NaGeTaO₅ in C2/c, V_O⁰ center (next to 1 Ge and 1 Ta), supercell size: 32 atoms, reference: pure elements | DFT-PBEsol | formation energy 3.72 eV
Pt7Au in Fm-3m | DFT-r2SCAN | density of states within about 0.4 eV of the Fermi level 1.246 states/eV per atom
MnBiInTe4 in R3m, sheet, 1 layer | DFT (LDA) | magnetic moment 0.70 μB per atom
ordered Ge₀.₅Si₀.₅O₂(100) slab in Cmmm, 9.2 Å thin film | SevenNet-0 (machine-learned potential) | surface energy 1.14 J/m²
SnSSe in Cm, sheet, 2 layers | PBE+D3(BJ) | cleavage energy 0.37 J/m²
ordered AlP₀.₂₅Sb₀.₇₅ in Pmm2 | PET-OMAD-S (machine-learned potential) | volume 26.6 Å³ per atom
TiMo₂RuN₂(100) slab in Imm2, 4.2 Å thin film | DFT-PBEsol | mean distance to the nearest neighbour 2.049 Å | distance between the film's outermost nuclei 2.618 Å | shortest distance between two atoms 2.004 Å
Ga₃NAs₂(100) slab in Imm2, 3.7 Å thin film | r2SCAN+D4 | ionization energy 5.72 eV
TaZrCu in I4mm, Ta_Zr⁰ center, supercell size: 27 atoms, reference: pure elements | PET-OMat-S (machine-learned potential) | formation energy 0.34 eV
rock salt AlN(001) slab, 4.0 Å thin film | DFT-PBEsol | electron affinity 1.98 eV; vs lab value: AlN (P63mc): electron affinity 1.9 eV
HfZrC in Pmn21, (100) surface, 5.0 Å film | DFT (LDA) | calculated band gap 0.00 eV
HfZrO4 in Pc | DFT-PBE | lattice constant a 5.175 Å | lattice constant b 5.227 Å | lattice constant c 5.365 Å
InGa3S4 in P3m1, neutral O interstitial, 32-atom cell | HSE06@PBE | calculated widest gap near the Fermi level 2.148 eV | calculated gap between filled and empty levels 2.148 eV
TiS₂, 2D form | DFT-PBEsol | density of states within about 0.4 eV of the Fermi level 0.176 states/eV per atom
AgBiOCl₂ in Cmcm, 2D form, 2-layer-thick film | r2SCAN+rVV10 (remark: doubtful: the cells may differ in a second way, such as a distortion that only some of them made, so their differences needn't come from the stated change) | ionization energy 5.31 eV
SrSi2 in P4132, neutral Si vacancy, 24-atom cell, Sr-rich | DFT-PBEsol | formation energy 0.53 eV